DFT results

* Hg3SSe2 (P3m1, No. 156): r2SCAN+D3(BJ)-ATM formation energy -0.24 eV per atom
* Ga5As2Sb3 (R3m, No. 160): optB86b-vdW (remark: doubtful: it includes the strain energy of another functional's geometry) formation energy -0.17 eV per atom
* K2AcSbTe4 (P2/m): PBEsol formation energy -0.95 eV per atom
* SnZrBr6 (R-3, No. 148): HSE06 formation energy -1.31 eV per atom
* NbW2MoC4 (Cmm2): r2SCAN+SOC formation energy -0.21 eV per atom
* Sn2Te3 (R-3m, No. 166): HSE06 (remark: doubtful: it includes the strain energy of another functional's geometry) formation energy -0.19 eV per atom
* HfWSi (Fmmm, No. 69): PET-OMat-S (machine-learned potential) formation energy -0.41 eV per atom
* SrPdF6 (R-3m, No. 166): LDA (remark: doubtful: it includes the strain energy of another functional's geometry) formation energy -2.58 eV per atom